Calculated properties

fourth transition state in the aqueous cleavage of the Si-N bond of Si(NH2)3-N(CH3)SiH3 (a cluster model of SiCN) by water (helped by H3PO4), 3 further explicit waters, etchant at 1 mol/L, associative path; at this point: Si-O forms
functional: B3LYP-D4/C-PCM
Si-N distance (bond to the leaving group): 1.710 Å
magnitude of the imaginary frequency: 70 cm-1
Si-O distance (forming bond): 3.145 Å
angle between the forming bond and the bond to the leaving group: 162 degrees

NbN (space group P-6m2), Cu on Nb's site, rich limits set by the pure elements or spontaneous vacancies, ignoring other compounds
functional: PBEsol on r2SCAN geometries
remark: not checked against measurements
solution energy (Nb-rich, Cu from bulk Cu): 3.99 eV
solution energy (N-rich, Cu from bulk Cu): 1.33 eV

neutral Ge atom interacting with a neutral Mo atom in vacuum, lowest state found, E(AB) − E(A) − E(B)
functional: scalar-relativistic LDA
remark: not checked against measurements
interaction energy (0.7 Å apart): 615.0 eV
interaction energy (0.8 Å apart): 368.6 eV
interaction energy (0.9 Å apart): 230.6 eV
interaction energy (1 Å apart): 146.9 eV
interaction energy (1.1 Å apart): 93.95 eV
interaction energy (1.2 Å apart): 60.26 eV

amorphous SiO₂ with 4.1 OH groups/nm², C atom (in a molecule with no bond to the surface; bonded to 3 H and C) of intact adsorbed BuPO3H2, coverage = 0.69/nm2
functional: HSE06 ΔSCF on r2SCAN+rVV10 geometries
remark: not checked against measurements; one small patch, and a learned potential made the glass; the surface is metastable, as it has a lower form
core-level C 1s binding-energy shift (relative to C bonded to 3 H and C in gaseous BuPO3H2): -0.86 eV

low-density a-InGaZnO₄ model with ρ = 4.75 g·cm⁻³, O atom (bonded to 2 In and 1 Zn; 3.27 Å from the defect) at interstitial H (charge +1; as a hydroxyl; nearest metals Ga at 2.4 Å, In at 2.7 Å, Zn at 2.9 Å, In at 2.9 Å and Zn at 3.2 Å)
functional: r²SCAN
remark: not checked against measurements; a learned potential made the glass; without the cell's charged background, about 0.2 eV higher per unit of positive charge; with the core hole its sign may differ
initial-state O 1s binding-energy shift (relative to its element's mean in the defect-free film): 0.42 eV
initial-state O 1s binding-energy shift (relative to the same atom without the defect): 0.19 eV

V_O+2H complex in a-InGaZnO (In:Ga:Zn = 3:1:2)
functional: DD-PBE0
remark: a learned potential made the glass; not checked against measurements
standard deviation over sites of the reaction energy per H of filling the vacancy from H2 gas (charge 0 when empty and 0 when filled, Fermi level at the conduction band minimum): 0.26 eV
standard deviation over sites of the reaction energy per H of filling the vacancy from H2 gas (charge +2 when empty and 0 when filled, Fermi level at the conduction band minimum): 0.24 eV

diamond cubic Si (space group Fd-3m), Au on Si's site next to interstitial H, net spin 1 μB at charge +1 and 2 μB at charge 0
functional: r²SCAN
remark: the spin is unsure; such values missed their lab check
emission width at 0 K (electron capture at charge +1): 0.09 eV

amorphous In-Ga-Zn oxide (In:Ga:Zn = 1:1:2), Zn atom (bonded to 5 O; 3.59 Å from the defect) at an O vacancy (charge +2; the missing O was bonded to 2 In and 2 Zn; nearest metals Zn at 2.0 Å, In at 2.4 Å, In at 2.4 Å, Zn at 3.0 Å and Ga at 3.4 Å)
functional: HSE06 on r2SCAN geometries
remark: such values missed their lab check; a learned potential made the glass; includes a lasting rearrangement of the glass
quadrupole coupling C_Q of ⁶⁷Zn: 26.0 MHz

cubic HfN (space group Fm3̄m), hydrogen trapped by the nitrogen vacancy
functional: r²SCAN
remark: not checked against measurements
log10 of the vacancies per host atom needed to trap half of the H (100 °C): -24.4
log10 of the vacancies per host atom needed to trap half of the H (400 °C): -13.7
log10 of the vacancies per host atom needed to trap half of the H (800 °C): -8.9

neutral Y atom interacting with a neutral Au atom in vacuum, lowest state found, E(AB) − E(A) − E(B)
functional: scalar-relativistic ωB97M-V
remark: not checked against measurements
interaction energy (0.35 Å apart): 10405.5 eV
interaction energy (0.4 Å apart): 7168.0 eV
interaction energy (0.45 Å apart): 5026.5 eV
interaction energy (0.5 Å apart): 3567.0 eV
interaction energy (0.6 Å apart): 1927.9 eV
interaction energy (0.7 Å apart): 1122.6 eV

Mo (space group Im-3m), step along [001] on the (110) surface, unreconstructed, one layer high, from the vicinal (750) surface with terraces 13.3 Å wide
functional: GGA-PBEsol
remark: such dipoles came out smaller than the few measured ones
step dipole moment per period (positive if it lowers the work function): 0.253 D

rutile GeO₂, vacancy–aluminum defect pair (v_O–Al_Ge), in the q = -1 charge state
functional: r²SCAN
remark: such values missed their lab check
initial-state O 1s binding-energy shift from the perfect crystal (one atom 3.6 Å from the defect's centre): -0.64 eV